Calculated properties

The reaction N-WCl4* + NH3 → N-WCl3(NH2)* + HCl (co-reactant's ligand exchange; following N-H* + WCl5 → N-WCl4* + HCl; the grafted W is bonded to one N of the surface; one surface proton has also moved) on β-Si3N4(0001) surface with 6.0 NH2/nm² and 6.0 NH/nm² (1.50 nm² surface cell) was studied in transition-state theory on rev-vdW-DF2//r2SCAN+rVV10 (remark: r2SCAN+rVV10 missed its lab check on barriers; the products lie above the transition state), where its base-10 logarithm of the rate constant (s⁻¹) at 300 °C, with the adsorbed state as the initial state equals 2.7 and its base-10 logarithm of the rate constant (s⁻¹) at 400 °C, with the adsorbed state as the initial state equals 4.1.
The reaction SiH2CH3* + H* → SiH2* + CH4(g) (elimination from an adsorbed fragment; the group's CH3 leaves with the other site's H) at the two atoms of one dimer (Ge-SiH2CH3 and Ge-H) on otherwise H-terminated Si(001)-(2×1) (2.36 nm² surface cell) was studied in transition-state theory on ωB97M-V//r2SCAN+rVV10 (remark: not checked against measurements), where its log10(k/s⁻¹) at 400 °C equals -7.7, its log10(k/s⁻¹) at 600 °C equals -3.0, its log10(k/s⁻¹) at 800 °C equals -0.1 and its log10(k/s⁻¹) at 1000 °C equals 2.0.